With r²SCAN+rVV10, we obtain for fluorinated monoclinic HfO2(001), with 7.6 bridging F per nm², after replacing 2.8 O per nm² by 2 F each (1.05 nm² cell) (remark: a rebuilt layer, which a real surface needn't reach; from a provisional projection; the starting surface has a lower form) a mean ICOHP of the intact back bonds to F, O before the modification (surface Hf bonded to 1 F of the added atoms) of -4.18 eV and a mean ICOHP of the intact back bonds to F, O after the modification (surface Hf bonded to 1 F of the added atoms) of -4.46 eV.